Calculated properties

bixbyite In2O3 (Ia-3), N on O's site next to N on O's site, charge +3, spin 1/2, about C1 symmetry, nucleus: In with 5 O at 2.08 to 2.17 Å, 2.75 Å from the atom with the most spin by DD-PBE0 on HSE06 geometries (remark: the isotropic part lacks core polarization) => ¹¹⁵In isotropic hyperfine constant 22.1 MHz, anisotropic ¹¹⁵In hyperfine interaction constant b (A∥ = a + 2b) 2.58 MHz
IGZO (P2/m, #10), (V_In–W_In) defect complex, Ga and Zn ordered in rows, charge +1, spin 1/2, on the In site with 6 O at a mean 2.19 Å and the In site with 6 O at a mean 2.19 Å, about C1 symmetry, nucleus: In with 6 O at 2.13 to 2.24 Å, 5.06 Å from the atom with the most spin by r2SCAN on HSE06 geometries (remark: the isotropic part lacks core polarization) => ¹¹⁵In isotropic hyperfine constant -6.00 MHz, anisotropic ¹¹⁵In hyperfine interaction constant b (A∥ = a + 2b) 0.26 MHz